First-principles data

| Formula | Symmetry | Theory | Result |
|---|---|---|---|
| La2ScZrPt2 | Ibam | DFT-r2SCAN | interband ε_2 at 3 eV 9.0; interband ε_2 at 5 eV 10 |
| tetragonal MgIn9Ga2 | No. 123 | DFT-r2SCAN | L* value 96; a* 0.00; CIE b* 0.00; CIELAB chroma C* 0.00 |
| Ta5Pd | Cmmm | DFT-r2SCAN | distance between nearest tantalum atoms 2.77 Å; closest Ta–Pd contact distance 2.81 Å |
| triclinic W3TeO12 | No. 1 | DFT-r2SCAN | ΔE_hull 15 meV per atom; crystal binding energy relative to isolated atoms 5.72 eV atom⁻¹; crystallographic density D_x 7.16 g/cm3; ΔE_f with SOC -1.937 eV atom⁻¹ |
| tetragonal ScTiRh6 | No. 123 | DFT-r2SCAN | spectral width of the hyperbolic regime 0.00 eV; average imaginary part of the interband relative permittivity (800–2500 nm) 56 |
| tetragonal Y8BiSb5 | No. 82 | r²SCAN+rVV10 | net magnetization 0.38 μ_B/atom |
| tetragonal YRh2Sn | No. 139 | DFT-r2SCAN | closest Rh–Sn contact distance 2.87 Å; closest Y–Rh contact distance 2.87 Å |
| triclinic CuNbO3Cl | No. 2 | r²SCAN shifted to the HSE06 gap | n(0) 2.10; high-frequency dielectric constant ε_∞ 4.39; n(589 nm) 2.17; Δn(λ → ∞) 0.201; double refraction for 589 nm light 0.216; constringence 17 |
| rhombohedral BaIrPd2Ga4 | No. 166 | DFT-r2SCAN | density of states at the Fermi level with spin-orbit coupling 0.45 per eV per atom |
| orthorhombic CaBiMgO4 | No. 74 | DFT-r2SCAN | interband ε_2 at 3 eV 0.74; interband ε_2 at 5 eV 1.3 |
| monoclinic TlCeCoS3 | No. 11 | r²SCAN+rVV10 | formation enthalpy -1.21 eV atom⁻¹ |
| pyroxene CaNiGe2O6 | - | r²SCAN+U | magnitude of the Ni quadrupole coupling constant 2.78 MHz; highest NQR transition frequency for Ni 1.41 MHz; principal component of the electric field gradient at the germanium site -11.1 ×10²¹ V/m²; quadrupole asymmetry parameter for germanium 0.62; magnitude of the Ge quadrupole coupling constant 52.6 MHz; highest NQR transition frequency for Ge 8.49 MHz |